DFT results

According to PBEsol, PtCu4 (I4/m, tetragonal) has an elastic tensor component C33 of 232.4 GPa, an elastic tensor component C44 of 85.05 GPa, an isotropic Poisson ratio (VRH) of 0.363, a longitudinal wave velocity of the polycrystalline aggregate of 4.666 km s⁻¹, a transverse elastic wave velocity in the polycrystal of 2.162 km s⁻¹ and a ΘD (elastic) of 315.2 K.
According to HSE06, the S_Te defect in Ba2Ag2SeTeF2 (P4mm, tetragonal) (substituted fraction x = 1/4) has a calculated widest DOS gap near the Fermi level EF of 2.203 eV and a calculated ε(lowest unoccupied) − ε(highest occupied) of 2.203 eV.
According to r²SCAN+SOC, the (111) surface of UIr3 (Pm-3m) (4.6 Å film) has a work function of 3.97 eV.
At the HSE06 level, the (010) surface of Y2IrNi (Amm2) (5.8 Å film) (remark: doubtful: it includes the strain energy of another functional's geometry) shows a surface formation energy of 1.55 J/m².
According to r²SCAN, the Al_Co (q = 0) defect (next to 12 Co) in Co7Al (Fm-3m, cubic) (simulation box of 32 atoms) has a DOS within ~0.4 eV of EF of 0.647 states/eV per atom, a spin polarization near EF of -56.30 % and a highest spin moment of any atom of 1.905 μB.
At the PBEsol level, Pt3Cu2 (R-3m) shows a cell volume per atom of 13.7 A^3/atom.
According to HSE06, the (11-20) facet of In4AlAs3Sb2 (R3m, rhombohedral) (t_film = 6.5 Å) has a calculated band gap Eg of 0.86 eV.
According to AM05, a neutral Ni vacancy in Ni2ZnAl2 (P-3m1) (30-atom cell, from the pure elements) (remark: doubtful: it includes the strain energy of another functional's geometry) has a ΔEf of 1.76 eV.
At the PBEsol level, the Au_Rh defect (site 2 of 3) in Ca2RuRh3Si4 (P-4m2, tetragonal) (substituted fraction x = 1/12) shows a substitutional energy of 1.55 eV.
At the SOGGA level, Mg2Sb3As (Cm, monoclinic) (remark: doubtful: it includes the strain energy of another functional's geometry) shows an energy of mixing ΔE_mix (reference states: MgSb2 and MgAs2, both in space group Cmce) of 8.463 meV/atom.
At the r²SCAN level, the Ge_Al (q = 0) defect in YAlGe (I4/mmm, tetragonal) (simulation box of 30 atoms) shows a DOS within ~0.4 eV of EF of 0.388 states/eV per atom.
At the PBEsol level, the Ru_Co (q = 0) defect in MnRuCoGa (F-43m, cubic) (simulation box of 32 atoms) shows a DOS within ~0.4 eV of EF of 0.697 states/eV per atom, a spin polarization near EF of 73.56 %, a total spin moment ms of the cell of 23.61 μB and a highest spin moment of any atom of 2.625 μB.
According to r²SCAN, the (10-10) facet of Ba2Al (P-62m, hexagonal) (t_film = 22.7 Å) has an avg. NN distance rNN of 3.340 Å, a slab thickness between the outermost nuclei of 20.79 Å and a minimum nearest-neighbour distance of 2.674 Å.
According to r²SCAN+SOC, a neutral C interstitial in ZrNb2N3 (R32) (48-atom cell) has a DOS within ~0.4 eV of EF of 0.318 states/eV per atom.
According to M06, CuHg2GaTe4 (I-42m) has a calculated widest DOS gap near the Fermi level EF of 1.088 eV and a calculated ε(lowest unoccupied) − ε(highest occupied) of 1.088 eV.
According to PET-OMat-S (machine-learned potential), the Vac_Pt (q = 0) defect (site 2 of 4) in VPt4SSe9 (P3m1, trigonal) (45 atoms per supercell, pure elements as reference) (remark: doubtful: it includes the strain energy of another functional's geometry) has a ΔEf of 3.15 eV.
According to HSE06, Ba4CaZn (P4/mmm, tetragonal) has a cell volume per atom of 52.2 A^3/atom.
According to r²SCAN, the (10-11) facet of Pd2CuIn4 (R-3m, rhombohedral) (t_film = 3.6 Å) has a work function of 4.02 eV.
According to HSE06, the (101) facet of Ag2Cu3 (I4/mmm, tetragonal) (t_film = 8.2 Å) has a work function of 4.17 eV.
According to PBEsol+D3(BJ), the N_P defect (next to 1 Ga and 3 In) in In4GaP2As3 (P1, triclinic) (substituted fraction x = 1/6) (remark: doubtful: it includes the strain energy of another functional's geometry) has a substitutional energy of 0.39 eV.
At the HSE06 level, the (010) facet of Pd2AsTe (P2_1/c, monoclinic) (t_film = 12.9 Å) shows a calculated band gap Eg of 0.00 eV.
At the PBEsol+DMFT level, the (100) facet of K2PdS2 (Immm, orthorhombic) (t_film = 5.4 Å) shows a calculated band gap Eg of 0.00 eV.
According to r²SCAN, Mg2Zn8Se8TeS (C2, monoclinic) has a cell volume per atom of 23.6 A^3/atom.
At the HSE12s level, the (101) facet of La2Sc4Ge3O2 (I4/mmm, tetragonal) (t_film = 12.6 Å) shows a calculated band gap Eg of 0.00 eV.
At the LDA level, RbAlS2 (Ama2) shows an electron band mass of 0.35 m₀.
At the r²SCAN+rVV10 level, the V_Ti (q = 0) defect in Ta2TiO6 (P4_2/mnm, tetragonal) (36 atoms per supercell, pure elements as reference) shows a ΔEf of 1.90 eV.
According to HSE06, the Al_Ge defect in Hf5Ge3 (P6_3/mcm, hexagonal) (substituted fraction x = 1/12) has a substitutional energy of 0.87 eV.
Measurements on Ta2C (hexagonal) find a formation enthalpy of -202.9 kJ/mol, or -0.701 eV/atom (298 K). At the PBEsol level, tantalum hemicarbide (Ta2C) (Pnma, orthorhombic) shows a ΔEf of -0.66 eV per atom.
At the HSE06 level, La2FeSnO6 (R-3) (remark: not the ground state; doubtful) shows a calculated widest DOS gap near the Fermi level EF of 2.998 eV.
At the r²SCAN level, Zr3Hf2TiGeSi2 (Amm2, orthorhombic) shows an average distance d_avg from Hf to the 12 nearest atoms of 3.022 Å.
At the r²SCAN level, Co2NbGe2 (I4/mmm, tetragonal) shows a bulk elastic modulus of 194 GPa.
At the PBEsol level, the (110) facet of K3ReH6 (Fm-3m, cubic) (t_film = 6.0 Å) shows a magnetic moment per atom of 0.20 μ_B/atom.